Computed values

Compound  Symmetry  System  Functional  Remark  Result  experiment
Ru2PtNi  P3m1  -0.5% biaxial strain in the (0001) plane  r2SCAN meta-GGA  doubtful: the average over energy may be far from the value at the Fermi level itself, and can even change the other way  density of electronic states g(E) within roughly 0.2 eV on either side of the Fermi level 1.216 states/eV per atom  -
HfMo2WN2  P4mm  -  DFT (PBE)  -  density of electronic states g(E) within roughly 0.2 eV on either side of the Fermi level 0.375 states/eV per atom  -
tetragonal CoGa5Hf  P4/mmm  at the lattice parameters of YCoGa5  DFT (PBEsol)  -  density of electronic states g(E) within roughly 0.2 eV on either side of the Fermi level 0.419 states/eV per atom  -
Sr2CoMnO5  P4/mmm  -  DFT (PBE)  -  density of electronic states g(E) within roughly 0.2 eV on either side of the Fermi level 0.667 states/eV per atom; near-EF spin polarization -76.71 %; largest local magnetic moment (spin contribution) 2.946 Bohr magnetons  -
hexagonal yttrium monotelluride  P63/mmc  -  DFT-LDA  -  density of electronic states g(E) within roughly 0.2 eV on either side of the Fermi level 0.715 states/eV per atom; ⟨vF⟩ 4.117 10⁵ m/s; relative energy vs. the P-6m2 polymorph -37.64 meV/atom  -
LaRh2B2C  I4/mmm  on the lattice of LaNi2B2C  WC  -  density of electronic states g(E) within roughly 0.2 eV on either side of the Fermi level 0.335 states/eV per atom  -
PtRhCu2  R3m  on the lattice of PtNiCu2  DFT (PBEsol)  -  density of electronic states g(E) within roughly 0.2 eV on either side of the Fermi level 1.001 states/eV per atom; ⟨vF⟩ 3.548 10⁵ m/s  -
α-ditantalum carbide  P-3m1  +1% isotropic strain within the (0001) plane  WC  -  density of electronic states g(E) within roughly 0.2 eV on either side of the Fermi level 0.242 states/eV per atom  -
L1₂-ordered AgPt3  -  -  DFT (PBEsol)  doubtful  density of electronic states g(E) within roughly 0.2 eV on either side of the Fermi level 0.909 states/eV per atom  -
monoclinic GeSiTaTi  Cm  [001]–[010] shear strain: +1.8%  revPBE  -  density of electronic states g(E) within roughly 0.2 eV on either side of the Fermi level 0.498 states/eV per atom; ⟨vF⟩ 4.373 10⁵ m/s; strain energy per atom 0.928 meV/atom; shearing stress 0.957 GPa  -
monoclinic AgAl3  C2/m  -  DFT-LDA  doubtful: the k-mesh, or the interpolation on it, may be too coarse  density of electronic states g(E) within roughly 0.2 eV on either side of the Fermi level 0.320 states/eV per atom  -
Nb2PdS6  -  two-dimensional structure  DFT (PBE)  -  density of electronic states g(E) within roughly 0.2 eV on either side of the Fermi level 0.157 states/eV per atom  -
TaHfSi2  Pmmn  -  revPBE  -  density of electronic states g(E) within roughly 0.2 eV on either side of the Fermi level 0.410 states/eV per atom  -
cubic AuCTi3  Pm-3m  -  DFT-LDA  -  density of electronic states g(E) within roughly 0.2 eV on either side of the Fermi level 0.520 states/eV per atom  -
tetragonal ordered Hf0.4Zr0.2Ti0.4N  I4/mmm  under biaxial strain of +1.5% in the (001) plane, other dimensions fixed  DFT (PBEsol)  -  density of electronic states g(E) within roughly 0.2 eV on either side of the Fermi level 0.416 states/eV per atom; strain energy per atom 10.21 meV/atom; average of the two in-plane principal stresses (tension taken as positive) 9.972 GPa  -
hexagonal BC2GaHg2  P-6m2  -  DFT-LDA  -  density of electronic states g(E) within roughly 0.2 eV on either side of the Fermi level 0.417 states/eV per atom  -
LiNbO3-type manganese metastannate  -  -  DFT (PBE)  doubtful  density of electronic states g(E) within roughly 0.2 eV on either side of the Fermi level 0.090 states/eV per atom  -
Fe3CoNi2  P4/mmm  -1% biaxial strain in the (001) plane  DFT (PBEsol)  -  density of electronic states g(E) within roughly 0.2 eV on either side of the Fermi level 0.873 states/eV per atom; near-EF spin polarization -55.67 %; largest local magnetic moment (spin contribution) 2.676 Bohr magnetons  -
monoclinic BaCsSb4  Pm  -1% isotropic strain within the (100) plane  DFT (PBE)  -  density of electronic states g(E) within roughly 0.2 eV on either side of the Fermi level 0.287 states/eV per atom; strain energy per atom 0.827 meV/atom; average of the two in-plane principal stresses (tension taken as positive) -0.339 GPa  -
cubic elemental manganese  Im-3m  at 9 gigapascals  DFT (PBE)  -  density of electronic states g(E) within roughly 0.2 eV on either side of the Fermi level 1.977 states/eV per atom; ⟨vF⟩ 2.836 10⁵ m/s; near-EF spin polarization 42.86 %; largest local magnetic moment (spin contribution) 0.711 Bohr magnetons  Mn (γ) at ambient pressure: ordered moment 2.4 μB (for Mn, antiferromagnetic)
orthorhombic Hf2N3Ti  Immm  under biaxial strain of +1.6% in the (001) plane, other dimensions fixed  DFT (PBE)  -  density of electronic states g(E) within roughly 0.2 eV on either side of the Fermi level 0.405 states/eV per atom; strain energy per atom 10.66 meV/atom; average of the two in-plane principal stresses (tension taken as positive) 9.468 GPa  -
hexagonal ordered Ta0.5Nb0.5C  P-6m2  [11-20] axis strained by +3%, remaining dimensions unchanged  DFT (PBE)  -  density of electronic states g(E) within roughly 0.2 eV on either side of the Fermi level 0.463 states/eV per atom; ⟨vF⟩ 5.853 10⁵ m/s; stress along the uniaxial loading direction (positive for tension) 9.000 GPa  -
Ag2Cu3InSn2  Pm  +2% biaxial strain in the (100) plane  TPSS  -  density of electronic states g(E) within roughly 0.2 eV on either side of the Fermi level 0.329 states/eV per atom  -
Mo2Ni3Ag3  Pm  +4.5% shear strain between [010] and [100]  DFT (PBEsol)  -  density of electronic states g(E) within roughly 0.2 eV on either side of the Fermi level 0.845 states/eV per atom; strain energy per atom 4.864 meV/atom; shearing stress 2.482 GPa  -